Calculated properties

Q: What does DFT-r2SCAN give for La3AgN (space group Pnma)?
A: The mass density is 6.84 g/cm^3, the E_compound − E_competing phases is -23 meV atom⁻¹, the cohesive energy is 4.65 eV per atom and the N(E_F) is 0.63 per eV per atom.

Q: What does DFT-r2SCAN give for barium lanthanum indate (space group Pca21)?
A: The compression modulus is 110 GPa.